We ran DFT (PBEsol) on the In₂La₃Zn (110) surface (space group P4/mmm) (5.3 Å film) and found that its surface energy γ is 0.86 J m-2. When the ordered In₀.₂Ga₀.₈As₀.₂Sb₀.₈ (010) surface (space group Cm) (8.6 Å film) is calculated with HISS (remark: doubtful: it includes the strain energy of another functional's geometry), the surface energy γ is 0.55 J m-2. We ran r2SCAN+rVV10 on the CaIn₂Ni₂ (010) surface (space group C2/m) (7.9 Å film) and found that its surface energy γ is 1.27 J m-2. We ran WC on the CoCuSn₄ (112̄0) surface (space group R3̄m) (8.8 Å film) (remark: doubtful: it includes the strain energy of another functional's geometry) and found that its surface energy γ is 0.74 J m-2. When the PbSe₂ (100) surface (space group I4/mcm) (12.8 Å film) is calculated with HSE06 hybrid DFT (remark: doubtful: it includes the strain energy of another functional's geometry), the surface energy γ is 0.32 J m-2. We ran r2SCAN meta-GGA on the Pd₃Pt₄Ru (100) surface (space group I4/mmm) (7.7 Å film) and found that its surface energy γ is 2.11 J m-2. When the CaCuY₂ (110) surface (space group P4/mmm) (4.9 Å film) is calculated with HSEsol+SOC (remark: doubtful: it includes the strain energy of another functional's geometry), the surface energy γ is 0.83 J m-2. When the CaGeMg (100) surface (space group Pnma) (18.5 Å film) is calculated with MACE-MPA-0+D3(BJ) (machine-learned potential), the surface energy γ is 1.14 J m-2. When the AlCuMnPt (110) surface (space group F4̄3m) (4.2 Å film) is calculated with r2SCAN meta-GGA, the surface energy γ is 1.47 J m-2. We ran PET-OMat-S (machine-learned potential) on the CrInO₃ (100) surface (space group Pnma) (5.4 Å film) (remark: not the ground state) and found that its surface energy γ is 1.40 J m-2. When the AuSb₂Sn₄ (100) surface (space group C2/m) (11.9 Å film) is calculated with r2SCAN meta-GGA, the surface energy γ is 0.37 J m-2. When the B₄RuU (010) surface (space group Cmmm) (14.0 Å film) is calculated with BEEF-vdW (remark: doubtful: it includes the strain energy of another functional's geometry), the surface energy γ is 2.97 J m-2. When the In₂Sc₃Se₆ (010) surface (space group C2/m) (17.3 Å film) is calculated with DFT-LDA (remark: doubtful: it includes the strain energy of another functional's geometry), the surface energy γ is 0.94 J m-2. We ran r2SCAN meta-GGA on the GeLaRh (110) surface (space group I4₁md) (6.1 Å film) and found that its surface energy γ is 1.00 J m-2. When the AlCrFeW (110) surface (space group F4̄3m) (6.2 Å film) is calculated with r2SCAN meta-GGA (remark: doubtful), the surface energy γ is 2.22 J m-2. When the CoGe₂Hf (100) surface (space group P4/nmm) (11.3 Å film) is calculated with r2SCAN meta-GGA, the surface energy γ is 1.80 J m-2. We ran PET-OMat-S (machine-learned potential) on the Fe₈Sn (001) surface (space group I4/mmm) (3.6 Å film) and found that its surface energy γ is 1.94 J m-2. When the Cl₆PuRb₂ (101̄0) surface (space group P3̄m1) (18.8 Å film) is calculated with DFT (PBEsol), the surface energy γ is 0.09 J m-2. We ran DFT-LDA on the CuMgSe₄Zn₂ (100) surface (space group I4̄2m) (14.0 Å film) (remark: doubtful: it includes the strain energy of another functional's geometry) and found that its surface energy γ is 0.68 J m-2. When the (11-20) surface of Hf2S3 (space group R-3) (9.1 Å film) is calculated with HSE06 hybrid DFT (remark: doubtful: it includes the strain energy of another functional's geometry), the surface energy γ is 0.80 J m-2. When the Pb₃Se₂SnTe₂ (010) surface (space group Cm) (4.4 Å film) is calculated with HSE06 hybrid DFT, the surface energy γ is 0.16 J m-2. We ran r2SCAN meta-GGA on the TiV₅ (110) surface (space group C2/m) (14.5 Å film) and found that its surface energy γ is 2.57 J m-2. We ran DFT-LDA on the AsGa₄NP₂ (112̄0) surface (space group P3m1) (3.7 Å film) (remark: doubtful: it includes the strain energy of another functional's geometry) and found that its surface energy γ is 0.47 J m-2. We ran r2SCAN+SOC on the Ga₄Ir₂Sc₃ (110) surface (space group C2/m) (7.8 Å film) (remark: doubtful: it includes the strain energy of another functional's geometry) and found that its surface energy γ is 1.69 J m-2. We ran BEEF-vdW on the (010) surface of MgAu3Zn4 (space group C2/m) (9.1 Å film) (remark: doubtful: it includes the strain energy of another functional's geometry) and found that its surface energy γ is 0.98 J m-2. We ran rMS-RPBEl on the (100) surface of Ti2Pt2Pd (space group P4/mbm) (10.9 Å film) (remark: doubtful: it includes the strain energy of another functional's geometry) and found that its surface energy γ is 2.19 J m-2. We ran GAM on the In₃Sc₂Sr (101) surface (space group P4/mmm) (13.8 Å film) (remark: doubtful: it includes the strain energy of another functional's geometry) and found that its surface energy γ is 1.15 J m-2. When the AlCuPt (112̄0) surface (space group P3̄m1) (4.2 Å film) is calculated with DFT (PBEsol), the surface energy γ is 1.61 J m-2. When the (010) surface of ZnTe (space group Pmmn) (19.8 Å film) is calculated with BEEF-vdW, the surface energy γ is 0.14 J m-2. When ZnTe (F-43m) is measured, the surface energy is 0.56 J/m² ((110) face, fracture energy, fracture experiments). When the (001) surface of Sr2Bi3 (space group Pnna) (9.9 Å film) is calculated with PET-MAD-S 1.6 (machine-learned potential) (remark: doubtful: the cells may differ in a second way, such as a distortion that only some of them made, so their differences needn't come from the stated change), the surface energy γ is 0.65 J m-2. We ran r2SCAN+rVV10+SOC on the AlPt₅ (110) surface (space group P4/mmm) (9.8 Å film) (remark: doubtful: it includes the strain energy of another functional's geometry) and found that its surface energy γ is 2.31 J m-2. We ran r2SCAN meta-GGA on the (010) surface of Sc3As2Se (space group Immm) (10.8 Å film) and found that its surface energy γ is 0.65 J m-2.